rVV10 predicts that HfNbSeTe₃ (space group Pm) has a K0 of 33 GPa.

DFT (PBEsol) gives FrAg₂CuTe₂ (space group C2/m) (in the unit cell of FrAg₂CuSe₂) a K0 of 21 GPa.

DFT (PBEsol) gives TaMnIrNi (space group Pmmm) a K0 of 237 GPa.

PET-MAD-S 1.6 (machine-learned potential) gives ZrB (space group Pnma) (in the unit cell of TiB) a K0 of 333 GPa.

PET-MAD-S 1.6 (machine-learned potential) gives Pd₄Ag₂AlZn (space group P4/mmm) a K0 of 123 GPa.

PET-OMat-S (machine-learned potential) predicts that YIrH₆ (space group R3̄m) has a K0 of 74 GPa.

PET-OMat-S (machine-learned potential) gives Cr₃Al₄ (space group I4/mmm) a K0 of 139 GPa.

MACE-MPA-0 (machine-learned potential) predicts that Ca2LaTaO6 (space group P21/c) has a K0 of 126 GPa.

DFT (PBEsol) gives CaPt₂AlSi (space group P4/nmm) a K0 of 127 GPa.

DFT (PBEsol) predicts that TiMo₄In (space group F4̄3m) (in the unit cell of TiFe₄In) has a K0 of 529 GPa.

PET-OMat-S (machine-learned potential) gives Pd₃Sb (space group Pm3̄m) (in the unit cell of Ni₃Sb) a K0 of 501 GPa.

PET-OMat-S (machine-learned potential) gives Sc₅Cu₄Al (space group P4/mmm) a K0 of 84 GPa.